formula	space group	system	theory	remark	E_a for diffusion at constant c_v [eV]
VN	P-6m2	Sn migration by the vacancy mechanism, on N's site, paired with a vacancy of N	PBEsol on r2SCAN geometries	the same calculation in r2SCAN missed its lab check; a structure wasn't relaxed in its final electronic state; an upper bound	2.92
tetragonal tungsten disilicide	I4/mmm	vacancy-assisted rhodium migration, on Si's site, paired with a vacancy of Si	PBEsol on r2SCAN geometries	the same calculation in r2SCAN missed its lab check; may not be converged with the cell's size; an upper bound	0.54
OsAl	Pm-3m	Zn migration by the vacancy mechanism, on Al's site, paired with a vacancy of Al	r2SCAN	this method missed its lab check; an upper bound	3.83
orthorhombic dinickel silicide	Pnma	vacancy-assisted manganese migration, on Ni's site, paired with a vacancy of Ni, axes b < a < c	RPBE on r2SCAN geometries	the same calculation in r2SCAN missed its lab check	1.15
NbAl3	I4/mmm	V migration by the vacancy mechanism, on Al's site, paired with a vacancy of Al	r2SCAN	this method missed its lab check; an upper bound	1.12
cubic ScAl	Pm-3m	vacancy-assisted lanthanum migration, starting from La on Al's site and a vacancy of Al, whose lowest pair has La moved to Sc's site	RPBE on r2SCAN geometries	the same calculation in r2SCAN missed its lab check; the whole cell distorts, so it may depend on the cell's size; may not be converged with the cell's size; an upper bound	1.67
cubic platinum dialuminide	Fm-3m	vacancy-assisted iridium migration, on Al's site, paired with a vacancy of Al	optB86b-vdW on r2SCAN geometries	the same calculation in r2SCAN missed its lab check	1.07
hexagonal hafnium diboride	P6/mmm	vacancy-assisted silver migration, on Hf's site, paired with a vacancy of Hf	optB86b-vdW on r2SCAN geometries	the same calculation in r2SCAN missed its lab check; may not be converged with the cell's size	5.05